DFT results

formula & space group & case & functional & remark & result \\
\hline
baddeleyite-type hafnium dioxide & - & complex of an O vacancy and a substitutional Lu impurity at the Hf site (V_O–Lu_Hf), energetically preferred configuration in each charge state & DD-r2SCAN & its two charges lie on unlike sites or axes; not checked against measurements & transition level above valence band (+1/0) 4.31 eV; pressure coefficient of the transition level's height above the valence band (+1/0) -3 meV/GPa; pressure coefficient of the transition level's depth below the conduction band (+1/0) 10 meV/GPa \\
HfZrO4 & P-1 & Er on Zr's site, an ordered alloy & HSE & a charge may not be stable; the host's gap may be too narrow; not checked against measurements; 4f levels left out & transition level above valence band (+1/-1) 0.86 eV \\
rhombohedral lanthanum aluminum oxide & R3̄c, No. 167 & substitutional Fe impurity at the Al site (Fe_Al), energetically preferred configuration in each charge state & r²SCAN & the spin is unsure; not checked against measurements & transition level above valence band (+1/0) 1.04 eV \\
alpha-aluminium oxide & - & complex of interstitial H and a substitutional Hf impurity at the Al site (Hᵢ–Hf_Al), energetically preferred configuration in each charge state & r²SCAN & the pair may not be bound; not checked against measurements & transition level above valence band (+2/0) 3.37 eV; pressure coefficient of the transition level's height above the valence band (+2/0) -12 meV/GPa; pressure coefficient of the transition level's depth below the conduction band (+2/0) 62 meV/GPa \\
beta-gallia & - & O self-interstitial (Oᵢ), N↑ − N↓ equivalent to 1 μB at q = +1 and 0 μB at q = 0 & r²SCAN & this method missed its lab check & transition level above valence band (+1/0) 0.64 eV; transition level below conduction band (+1/0) 2.38 eV \\
wurtzite aluminium nitride & P6₃mc, No. 186 & complex of a N vacancy and a substitutional Si impurity at the Al site (V_N–Si_Al), spin-polarized, total moment 1 μB at charge state +3 and 0 μB at charge state +2, not the lowest-energy structure but a metastable one at charge state +3 & DD-r2SCAN & one charge is never the lowest (negative U); the pair isn't bound at some charges & transition level above valence band (+3/+2) 1.01 eV; transition level below conduction band (+3/+2) 5.63 eV \\